How well do first-principles methods describe Na3BeAlSi2O8 (P21212)?

### Density
| source | value | notes |
|---|---|---|
| r²SCAN | 2.69 g/cm³ | calculated |
| lab | 2.4 g/cm³ | orthorhombic, single crystal, measured density |